| Compound | Symmetry | Case | observed | Functional | Remark | Result |
|---|---|---|---|---|---|---|
| Rb2CaZnF6 | Fm-3m | S substituting for F, 1 in 24 | - | LDA | doubtful: it includes the strain energy of another functional's geometry | substitutional energy 6.57 eV |
| Nb<sub>2</sub>NiGe<sub>2</sub> | C2/m, monoclinic | - | - | PET-OMat-S (machine-learned potential) | without LO-TO splitting | maximum zone-center phonon frequency (no LO-TO splitting) 316 cm-1 |
| Co<sub>5</sub>Ga<sub>3</sub> | Cmmm, orthorhombic | - | - | PBEsol | - | DOS within ~0.4 eV of E<sub>F</sub> 0.979 states/eV per atom; near-E<sub>F</sub> spin polarization -40.44 %; max. atomic spin moment m<sub>s</sub> 1.650 Bohr magnetons |
| RuRh7 | Fm-3m | neutral Rh vacancy (next to 12 Rh), 32-atom cell | - | PBEsol | - | DOS within ~0.4 eV of E<sub>F</sub> 1.315 states/eV per atom |
| In<sub>4</sub>Ga<sub>4</sub>SSe<sub>7</sub> | P1, triclinic | neutral Se self-interstitial, 32-atom cell, from the pure elements | - | HSE06+D3(BJ) | doubtful: it includes the strain energy of another functional's geometry | formation energy E<sub>f</sub> 0.20 eV |
| CoNi<sub>4</sub> | I4/m, tetragonal | - | - | MS-B86bl | - | total magnetic moment per atom 0.91 μB per atom |
| Ga4 Tb1 Ti2 (101) surface | #139 | 8.4 Å film | - | PET-OMat-S (machine-learned potential) | - | specific surface energy 1.24 J/m2 |
| InGaSb<sub>2</sub> | Pmc2<sub>1</sub>, orthorhombic | (010) face, 7.7 Å film | bulk Ga0.5In0.5Sb (alloy, F-43m): band gap 0.34 eV | HISS | - | calculated E<sub>g</sub> 1.17 eV |
| tetragonal ErFe₂Si₂ | I4/mmm, tetragonal | - | - | r2SCAN | - | total magnetic moment per atom 0.91 μB per atom |
| trirutile lithium hexafluorogermanate | - | - | - | GW (G₀W₀@r2SCAN) | - | calculated largest energy gap near the Fermi level 11.41 eV; calculated energy gap between occupied and unoccupied states 11.41 eV |
| TaSn<sub>2</sub>PtSe<sub>8</sub> | Pm, monoclinic | two-dimensional crystal, 1 layer | - | HISS+SOC | - | E<sub>vac</sub> − E<sub>F</sub> 5.36 eV |
| baria | P6<sub>3</sub>/mmc, hexagonal | - | BaO (NaCl type, Fm-3m): formation enthalpy -553.5 kJ/mol (298 K) | r2SCAN+D3(BJ)-ATM | - | formation energy from the elements -2.76 eV per atom |